{"compound": "TiV2N", "space_group": "P4/nmm", "system": "(100) surface, 6.0 Å film", "method": "PBEsol+DMFT", "largest paramagnetic-state d-shell local moment at long times [Bohr magnetons]": 1.040, "largest unscreened (instantaneous) d-shell local moment [Bohr magnetons]": 2.173, "quasiparticle mass enhancement 1/Z": 1.672}
{"compound": "(110)-oriented VNi2Zn surface", "space_group": "#123", "system": "5.4 Å film", "method": "HISS", "average DOS within approximately ±0.2 eV of the Fermi level [states/eV per atom]": 0.344}
{"compound": "(100)-oriented LaHS2 surface", "space_group": "#11", "system": "15.6 Å film", "method": "HSEsol", "remark": "doubtful: it includes the strain energy of another functional's geometry", "surface formation energy [J/m²]": 0.58}
{"compound": "Zr3FeN", "space_group": "#63", "method": "PET-OMat-S (machine-learned potential)", "compression modulus [GPa]": 147}
{"compound": "(10-10)-oriented Sc3IrGa2Al3 surface", "space_group": "#189", "system": "17.2 Å film", "method": "HSE06", "computed bandgap [eV]": 0.00}
{"compound": "CdHg3Te4", "space_group": "Amm2", "system": "Au substituting for Hg (site 1 of 2), 1 in 12", "method": "PBEsol", "computed E_LUMO − E_HOMO [eV]": 0.000}
{"compound": "Ba2LaTaO6", "space_group": "#148", "system": "hafnium substitutional on barium, 25% Hf", "method": "r2SCAN0", "computed largest energy gap near the Fermi level [eV]": 3.930, "computed E_LUMO − E_HOMO [eV]": 2.105}
{"compound": "ZrIr2Co", "space_group": "#12", "method": "PET-OMat-S (machine-learned potential)", "second-order elastic constant C44 [GPa]": 169.2, "Poisson's ratio (Hill)": 0.261, "longitudinal wave speed c_L in a polycrystal [km s⁻¹]": 5.262, "isotropic aggregate V_S [km s⁻¹]": 2.993, "Debye temperature Θ_D from the average sound velocity [K]": 402.9}